crystal & space group & system & functional & result \\
\hline
Na$_2$YTe$_2$F & Cmmm, no. 65 & - & WC & lowest zone-center optical phonon frequency (negative if imaginary) 28.25 1/cm \\
ordered K0.5Rb1.5NiO2 & Amm2 & under biaxial strain of +2.4% in the (001) plane & WC & net magnetization 0.40 μB/atom \\
Cs$_2$Co$_2$P$_2$O$_7$ & Imm2, no. 44 & - & PBE+U & atomic volume 17.9 Å^3/atom \\
GeBi2Sb2Te7 & P3m1 & +1.5% biaxial strain in the (0001) plane & r2SCAN & electron band mass 0.15 m0 \\